[rev-vdW-DF2] α-cristobalite SiO2(101) with a single-silanol density of 4.9 nm⁻², band of the O-H stretch of weakly hydrogen-bonded OH bonded to Hf and Si (one mode per cell) at the reacting site after the step O-HfBr3* + NH3 → O-HfBr2(NH2)* + HBr (earlier: HfBr4 binds at O-H and loses Br as HBr), 1.6 nm² per periodic cell (remark: such values missed their lab check in r2SCAN+rVV10; the product may have lower forms): harmonic vibrational wavenumber ν̃ = 3539 cm-1